formula	symmetry	theory	result
orthorhombic CaAuAl	Pnma, no. 62	r²SCAN	K_0 74 GPa
orthorhombic Cd(NO₃)₂·4H₂O	Fdd2, no. 43	r2SCAN+rVV10	elastic stiffness constant C44 15.4 GPa; elastic stiffness constant C55 10.7 GPa; elastic stiffness constant C66 11.6 GPa
YFeRuGe2	I-4m2	r²SCAN	elastic shear modulus 58.9 GPa; elastic modulus 154 GPa; Poisson's ratio 0.31; calculated density 7.62 g/cm^3; bulk modulus B 134 GPa; universal anisotropy factor A_U 0.10
tetragonal SrPuV₂O₈	I4̄m2, no. 119	r²SCAN	N_V (300 K) 7.3e+20 cm⁻³; energy separation to the next valence band of the same spin 0.02 eV; energy separation between the spin-up and spin-down valence-band maxima 0.49 eV